PBE predicts that L11 PtCu (at 20 GPa) has a c-axis resistivity–mean free path product of 13.97 10⁻¹⁶ Ω m².
PBEsol gives hcp Al (space group P63/mmc, #194) a c-axis resistivity–mean free path product of 4.424 10⁻¹⁶ Ω m².
r2SCAN gives tetragonal RuCuAl4 (space group I422, #97) a c-axis resistivity–mean free path product of 16.47 10⁻¹⁶ Ω m².
r2SCAN gives L12 TiPd3 (+1.6% uniaxial strain along [001]) a c-axis resistivity–mean free path product of 31.29 10⁻¹⁶ Ω m², an E_strained − E_unstrained of 2.013 meV atom⁻¹ and a uniaxial stress (tension positive) of 2.812 GPa.
PBEsol predicts that tetragonal HfZrSiN3 (space group I4mm, #107) has a c-axis resistivity–mean free path product of 72.72 10⁻¹⁶ Ω m².
PW91 predicts that hexagonal Be (space group P63/mmc, #194) has a c-axis resistivity–mean free path product of 25.16 10⁻¹⁶ Ω m².
PBEsol gives trigonal Pt2Al3 (space group P-3m1, #164) (+1% uniaxial strain along [0001], other dimensions held) a c-axis resistivity–mean free path product of 27.46 10⁻¹⁶ Ω m², an E_strained − E_unstrained of 1.503 meV atom⁻¹ and a uniaxial stress (tension positive) of 3.013 GPa.
PBEsol gives tetragonal Ti2Cd (space group I4/mmm, #139) a c-axis resistivity–mean free path product of 23.79 10⁻¹⁶ Ω m².
PBEsol predicts that trigonal TaMoCS (space group P3m1, #156) has a c-axis resistivity–mean free path product of 12.35 10⁻¹⁶ Ω m², a ν (Hill average) of 0.230, a longitudinal sound velocity v_l (polycrystalline) of 6.761 km s⁻¹, a v_t (polycrystal) of 4.005 km s⁻¹ and a Debye characteristic temperature from elastic data of 567.9 K.
PBEsol predicts that face-centered cubic Ag (+0.75% biaxial strain in the (001) plane) has a c-axis resistivity–mean free path product of 8.371 10⁻¹⁶ Ω m².
r2SCAN predicts that LaNi2Si2 (space group I4/mmm) has a c-axis resistivity–mean free path product of 10.74 10⁻¹⁶ Ω m².
PBEsol gives tetragonal ordered Ta0.5Nb0.5N (space group P4/mmm, #123) (on the lattice of TaNbC2) a c-axis resistivity–mean free path product of 5.237 10⁻¹⁶ Ω m².
r2SCAN gives tetragonal NbSiAs (space group P4/nmm, #129) (+2% biaxial strain in the (001) plane) a c-axis resistivity–mean free path product of 38.92 10⁻¹⁶ Ω m², an E_strained − E_unstrained of 13.52 meV atom⁻¹ and an avg. in-plane stress (+ = tension) of 6.421 GPa.
r2SCAN gives delta-TiCu (space group P4/mmm, #123) a c-axis resistivity–mean free path product of 7.111 10⁻¹⁶ Ω m².
PBEsol predicts that Ti2AlCu (space group P4mm) (on the lattice of Ti2RuCu) has a c-axis resistivity–mean free path product of 12.97 10⁻¹⁶ Ω m².
r2SCAN gives beta-MoB2 (+0.5% biaxial strain in the (0001) plane) a c-axis resistivity–mean free path product of 6.890 10⁻¹⁶ Ω m², an E_strained − E_unstrained of 0.933 meV atom⁻¹ and an avg. in-plane stress (+ = tension) of 3.111 GPa.